DFT results

Task: estimate the DFT (PBEsol) result for CoAl2Si2 [C2/m].
Answer: lowest ω_opt(Γ) (< 0 if imaginary) 117.0 cm⁻¹